Computed values

ScSF (space group Pmmn) by HSE06 hybrid DFT -> theoretical direct band gap 3.37 eV
NiBi11F36 (space group #5), (11-1) surface by GGA-PBEsol (remark: perhaps lowered by a distortion) -> surface energy per unit area 0.36 J/m²
tetragonal TiPbO3 (space group #99) by r2SCAN meta-GGA -> crystal density 7.60 g/cc, energy relative to competing phases -27 meV per atom, cohesive energy per atom 5.75 eV per atom; vs measured: density = 8.014 g/cm³ (perovskite, from unit-cell volume)
LaLi3P2 (space group #164), (0001) surface by r2SCAN meta-GGA (remark: may be polar) -> surface energy per unit area 0.92 J/m²
LiCrC2O6 (space group #148) by r²SCAN+U -> K_0 84 GPa
Bi7Ca12Ge12AsO48 (space group #148) by r²SCANh -> theoretical direct band gap 3.85 eV, theoretical band gap including spin-orbit coupling 3.47 eV, crystal density 5.66 g/cc, energy relative to competing phases 62 meV per atom
Co2GaSn (space group Fm-3m), (331) surface by r2SCAN meta-GGA -> surface energy per unit area 1.24 J/m²
Ta7S12 (space group #12) by r²SCAN+rVV10 -> E_exf 27.1 meV/Å², exfoliation energy excluding the vdW contribution 5.7 meV/Å²
alpha-Zr (space group P63/mmc), (20-21) surface by r2SCAN meta-GGA -> E_vac − E_F 3.70 eV; vs measured: Zr (P63/mmc): work function = 3.9 eV (thermionic emission)
GaPt8 (space group #139) by r2SCAN meta-GGA -> energy cost of the most favourable interchange of two atoms of different species 0.15 eV
BiMgK (space group #129), (100) surface by r2SCAN meta-GGA (remark: on (100), next to Bi, K and Mg) -> r2SCAN H2(g) dissociative chemisorption barrier 0.752 eV, dissociation barrier of adsorbed H2 (r2SCAN) 0.82 eV, TS energy for H2 bond scission calculated with the r2SCAN meta-GGA 0.75 eV, final-state energy for H2 dissociation onto adjacent sites (r2SCAN) 0.36 eV
Na3Ca2BiO6 (space group Fddd) by r2SCAN meta-GGA -> rigidity modulus 53 GPa, E-modulus 132 GPa
NbS (space group #187) by r²SCAN+rVV10 -> net magnetic moment μ 0.00 Bohr magnetons per atom
AlZn2O2N (space group #36), (010) surface by r2SCAN meta-GGA -> surface energy per unit area 1.42 J/m²
MgHfN2 (space group I41/amd) by a search for surface states (r²SCAN) (remark: may differ on a face or cut of like energy) -> theoretical energy depth to which empty surface states extend into the bandgap 0.00 eV, theoretical band gap narrowing due to occupied surface states 0.20 eV, theoretical combined extension of occupied and unoccupied surface states into the gap 0.20 eV
C6H9AsO6 (space group #161) by r²SCAN+rVV10 -> lattice energy 119.9 kJ mol⁻¹